DFT results

Q: What does MACE-MPA-0 (machine-learned potential) give for Ni9Y2La (space group R-3m, rhombohedral)?
A: The elastic constant C44 is 54.67 GPa, the Poisson's ratio (Hill average) is 0.314, the longitudinal speed of sound in a polycrystal is 4.923 km/s, the transverse speed of sound in a polycrystal is 2.564 km/s and the elastic Debye temperature is 347.6 K.

Q: What does EAM (force field) give for PdCo6 (space group P-3m1, trigonal)?
A: The elastic constant C44 is 55.75 GPa and the Poisson's ratio (Hill average) is 0.355.

Q: What does PET-OMat-S (machine-learned potential) give for Ir5WV4 (space group P4/mmm, tetragonal)?
A: The elastic constant C44 is 159.1 GPa, the Poisson's ratio (Hill average) is 0.288, the longitudinal speed of sound in a polycrystal is 5.303 km/s, the transverse speed of sound in a polycrystal is 2.896 km/s and the elastic Debye temperature is 397.3 K.

Task: estimate the SevenNet-0 (machine-learned potential) result for Ti4C3Ge MAX phase.
Answer: elastic constant C44 93.20 GPa and Poisson's ratio (Hill average) 0.281

Q: What does PBEsol give for AgScSe2 (space group P-3m1, trigonal)?
A: The elastic constant C44 is 19.30 GPa, the Poisson's ratio (Hill average) is 0.349, the longitudinal speed of sound in a polycrystal is 4.203 km/s, the transverse speed of sound in a polycrystal is 2.022 km/s and the elastic Debye temperature is 246.1 K.

Q: What does optB88-vdW give for ilmenite NbLiO3?
A: The elastic constant C44 is 23.29 GPa, the Poisson's ratio (Hill average) is 0.290, the longitudinal speed of sound in a polycrystal is 5.638 km/s, the transverse speed of sound in a polycrystal is 3.066 km/s and the elastic Debye temperature is 453.6 K.
Experimentally, NbLiO3 (R3c) has a longitudinal speed of sound of 7.43 km/s (single crystal, 290 K, at 500 MHz, pulse echo), a transverse speed of sound of 3600 m/s (single crystal, quasi-shear wave, about 5 deg from Z axis in Y-Z plane) and a Debye temperature of 569.2 K (293 K, from elastic constants, Hill average from single-crystal elastic constants, resonance). Experimentally, NbLiO3 (trigonal, R3c) has a Poisson's ratio of 0.258 (single crystal, 293 K, Hill average of single-crystal constants, adiabatic, resonance).

Q: What does PET-MAD-S 1.6 (machine-learned potential) give for LaNb2Al4 (space group I4/mmm)?
A: The elastic constant C44 is 49.21 GPa, the Poisson's ratio (Hill average) is 0.257, the longitudinal speed of sound in a polycrystal is 5.653 km/s, the transverse speed of sound in a polycrystal is 3.234 km/s and the elastic Debye temperature is 399.1 K.

Q: What does EAM (force field) give for Co5Pt3Ni6 (space group P3m1)?
A: The elastic constant C44 is 57.18 GPa and the Poisson's ratio (Hill average) is 0.354.

Q: What does PET-OMat-S (machine-learned potential) give for Ga4Bi3SbS8 (space group R-3m)?
A: The elastic constant C44 is 31.93 GPa, the highest zone-centre vibration of the computed cell is 231.7 cm⁻¹, the energy of mixing from GaBiS2 and GaSbS2 in the R-3m structure is 1.411 meV/atom, the Poisson's ratio (Hill average) is 0.313, the longitudinal speed of sound in a polycrystal is 3.796 km/s and the transverse speed of sound in a polycrystal is 1.982 km/s.

Task: estimate the MACE-MPA-0 (machine-learned potential) result for NiRh5Ir4 (space group P4/mmm, tetragonal).
Answer: elastic constant C44 200.5 GPa, Poisson's ratio (Hill average) 0.284, longitudinal speed of sound in a polycrystal 5.916 km/s, transverse speed of sound in a polycrystal 3.250 km/s and elastic Debye temperature 447.9 K

Task: estimate the AM05 result for BiInCsH (space group P3m1, trigonal).
Answer: elastic constant C44 10.15 GPa, Poisson's ratio (Hill average) 0.260, longitudinal speed of sound in a polycrystal 2.391 km/s, transverse speed of sound in a polycrystal 1.362 km/s and elastic Debye temperature 139.7 K

Q: What does PBEsol give for IrRbPoO6 (space group P312, trigonal)?
A: The elastic constant C44 is 12.52 GPa, the largest spin moment on one atom is 0.867 μB, the Poisson's ratio (Hill average) is 0.314, the longitudinal speed of sound in a polycrystal is 3.386 km/s, the transverse speed of sound in a polycrystal is 1.762 km/s and the elastic Debye temperature is 224.9 K.

Task: estimate the r2SCAN result for TaCu2LiS4 (space group P-42m, tetragonal).
Answer: elastic constant C44 6.46 GPa, highest zone-centre vibration of the computed cell 434.8 cm⁻¹, Poisson's ratio (Hill average) 0.253, longitudinal speed of sound in a polycrystal 3.374 km/s, transverse speed of sound in a polycrystal 1.940 km/s and elastic Debye temperature 225.5 K

Q: What does MACE-MPA-0 (machine-learned potential) give for NiPd4Mg5 (space group P4/mmm, tetragonal) (remark: doubtful: it relaxed to a cell whose proportions differ from the given one's by over 8%)?
A: The elastic constant C44 is 57.47 GPa, the Poisson's ratio (Hill average) is 0.322, the longitudinal speed of sound in a polycrystal is 4.577 km/s, the transverse speed of sound in a polycrystal is 2.346 km/s and the elastic Debye temperature is 312.5 K.

Q: What does r2SCAN give for YCaPTe (space group R3m, rhombohedral)?
A: The elastic constant C44 is 44.91 GPa, the Poisson's ratio (Hill average) is 0.219, the longitudinal speed of sound in a polycrystal is 5.102 km/s, the transverse speed of sound in a polycrystal is 3.059 km/s and the elastic Debye temperature is 334.2 K.

Q: What does HSE06 give for PdNiSi (space group P-62m, hexagonal)?
A: The elastic constant C44 is 105.4 GPa, the Poisson's ratio (Hill average) is 0.391, the longitudinal speed of sound in a polycrystal is 5.467 km/s, the transverse speed of sound in a polycrystal is 2.317 km/s and the elastic Debye temperature is 335.4 K.

Q: What does EAM (force field) give for PtCoFe (space group P-6m2, hexagonal)?
A: The elastic constant C44 is 27.57 GPa, the Poisson's ratio (Hill average) is 0.381, the longitudinal speed of sound in a polycrystal is 4.659 km/s, the transverse speed of sound in a polycrystal is 2.041 km/s and the elastic Debye temperature is 301.3 K.

Q: What does SevenNet-l3i5 (machine-learned potential) give for Sn4AgAuPd2 (space group P-3m1, trigonal)?
A: The elastic constant C44 is 20.99 GPa, the Poisson's ratio (Hill average) is 0.416, the longitudinal speed of sound in a polycrystal is 3.166 km/s, the transverse speed of sound in a polycrystal is 1.200 km/s and the elastic Debye temperature is 144.1 K.

Task: estimate the PET-MAD-S 1.6 (machine-learned potential) result for ZnPtBa (space group P6_3/mmc, hexagonal).
Answer: elastic constant C44 20.39 GPa and Poisson's ratio (Hill average) 0.332

Task: estimate the PET-OMat-S (machine-learned potential) result for Bi2AuTe (space group R-3m, rhombohedral).
Answer: elastic constant C44 35.17 GPa, Poisson's ratio (Hill average) 0.366, longitudinal speed of sound in a polycrystal 2.704 km/s, transverse speed of sound in a polycrystal 1.245 km/s and elastic Debye temperature 134.5 K

Q: What does PET-OMat-S (machine-learned potential) give for NiRhMg4 (space group P4/mmm, tetragonal)?
A: The elastic constant C44 is 54.19 GPa, the Poisson's ratio (Hill average) is 0.237, the longitudinal speed of sound in a polycrystal is 5.165 km/s, the transverse speed of sound in a polycrystal is 3.031 km/s and the elastic Debye temperature is 389.0 K.

Q: What does PBEsol give for BeNaKGeCl6 (space group R3, rhombohedral)?
A: The elastic constant C44 is 5.30 GPa, the highest zone-centre vibration of the computed cell is 714.1 cm⁻¹, the energy of mixing from K2BeGeCl6 and Na2BeGeCl6 in the R3 structure is 6.187 meV/atom, the Poisson's ratio (Hill average) is 0.349, the longitudinal speed of sound in a polycrystal is 2.957 km/s and the transverse speed of sound in a polycrystal is 1.424 km/s.

Task: estimate the SevenNet-0 (machine-learned potential) result for LaIrGe2Si (space group I4mm).
Answer: elastic constant C44 26.04 GPa, Poisson's ratio (Hill average) 0.416, longitudinal speed of sound in a polycrystal 4.243 km/s, transverse speed of sound in a polycrystal 1.611 km/s and elastic Debye temperature 201.6 K

Q: What does EAM (force field) give for Pd2Au7 (space group P-31m)?
A: The elastic constant C44 is 28.11 GPa, the Poisson's ratio (Hill average) is 0.413, the longitudinal speed of sound in a polycrystal is 3.472 km/s, the transverse speed of sound in a polycrystal is 1.339 km/s and the elastic Debye temperature is 177.7 K.

Q: What does PET-OMAD-S (machine-learned potential) give for RuPt5Pd4 (space group P4/mmm)?
A: The elastic constant C44 is 83.43 GPa, the Poisson's ratio (Hill average) is 0.360, the longitudinal speed of sound in a polycrystal is 4.494 km/s, the transverse speed of sound in a polycrystal is 2.104 km/s and the elastic Debye temperature is 288.6 K.

Task: estimate the PET-MAD-S 1.6 (machine-learned potential) result for La2Rh3CuGa4 (space group P-4m2).
Answer: elastic constant C44 20.65 GPa and Poisson's ratio (Hill average) 0.417

Q: What does PBEsol give for ordered In0.5Al0.5Po (space group I4/mcm, tetragonal)?
A: The elastic constant C44 is 20.88 GPa, the highest zone-centre vibration of the computed cell is 291.2 cm⁻¹, the Poisson's ratio (Hill average) is 0.253, the longitudinal speed of sound in a polycrystal is 2.638 km/s, the transverse speed of sound in a polycrystal is 1.518 km/s and the elastic Debye temperature is 160.2 K.

Q: What does EAM (force field) give for PdMoTa2 (space group P4/mmm, tetragonal)?
A: The elastic constant C44 is 93.81 GPa, the Poisson's ratio (Hill average) is 0.363, the longitudinal speed of sound in a polycrystal is 4.678 km/s, the transverse speed of sound in a polycrystal is 2.167 km/s and the elastic Debye temperature is 281.9 K.

Q: What does PBEsol give for Zn2AuTi (space group F-43m, cubic)?
A: The elastic constant C44 is 73.88 GPa and the Poisson's ratio (Hill average) is 0.399.

Task: estimate the PET-OMat-S (machine-learned potential) result for AlIn4P4As (space group I-4m2, tetragonal).
Answer: elastic constant C44 43.01 GPa, Poisson's ratio (Hill average) 0.270, Vickers hardness (empirical estimate) 4.968 GPa, longitudinal speed of sound in a polycrystal 4.860 km/s, transverse speed of sound in a polycrystal 2.730 km/s and elastic Debye temperature 306.2 K

Q: What does PET-MAD-S 1.6 (machine-learned potential) give for Pt2HfMgSb2 (space group I-42d, tetragonal)?
A: The elastic constant C44 is 47.09 GPa, the Poisson's ratio (Hill average) is 0.341, the longitudinal speed of sound in a polycrystal is 3.867 km/s, the transverse speed of sound in a polycrystal is 1.899 km/s and the elastic Debye temperature is 229.1 K.

Task: estimate the MACE-MPA-0 (machine-learned potential) result for MoNi2 (space group I4/mmm).
Answer: elastic constant C44 116.3 GPa, Poisson's ratio (Hill average) 0.356, longitudinal speed of sound in a polycrystal 5.369 km/s, transverse speed of sound in a polycrystal 2.537 km/s and elastic Debye temperature 366.5 K